Formula, Symmetry, Functional, Remark, Highest zone-center phonon frequency [cm⁻¹]
BaCaHf2O6, Fm-3m, GGA-PBEsol, without LO-TO splitting, 857
Sn2GeSi, P21/m, r²SCAN, without LO-TO splitting, 371